Simulation summary

Q: What does vdW-DF give for InGaB₂N₄ (P3m1)?
A: The m_e* is 0.27 m₀.

Task: estimate the PBEsol result for Pb₂MgSn₂Te₅ (R3̄m) (remark: doubtful: the gap is so narrow that the bands may be inverted).
Answer: m_e* 0.14 m₀

Q: What does SOGGA11 give for Sr₃MgFe₂O₉ (P3̄m1) (biaxial ε_∥ = -1.5%, (0001) plane) (remark: doubtful)?
A: The m_e* is 2.42 m₀.

Q: What does r2SCAN give for Cu₂ScAlO₄ (R3̄m)?
A: The m_e* is 0.66 m₀.

Task: estimate the r2SCAN result for In₅BAlN₇ (R3m) (remark: doubtful).
Answer: m_e* 0.35 m₀

Task: estimate the r2SCAN+D3(BJ)-ATM result for Ba2Si3O8 (P21).
Answer: m_e* 0.47 m₀

Q: What does HSE06+D3(BJ) give for C₆H₉N₃S₂ (P2₁)?
A: The m_e* is 2.51 m₀.

Task: estimate the PBEsol result for Cd₆SSeTe₄ (P3m1) (remark: doubtful: the gap is so narrow that the bands may be inverted).
Answer: m_e* 0.05 m₀

Task: estimate the r2SCAN result for orthorhombic PbZrO₃ (biaxially strained by +3% in the (001) plane, cell otherwise fixed) (remark: doubtful).
Answer: m_e* 0.41 m₀

Task: estimate the TM result for β-oxygen (O) (biaxial ε_∥ = +1%, (0001) plane).
Answer: m_e* 3.04 m₀

Q: What does HSE06+D3(BJ) give for C6H6N4O2 (P-1) (remark: doubtful)?
A: The m_e* is 2.45 m₀.

Q: What does PBEsol give for Al₃GaO₄ (C2) (biaxial ε_∥ = -1%, (001) plane) (remark: doubtful)?
A: The m_e* is 0.85 m₀.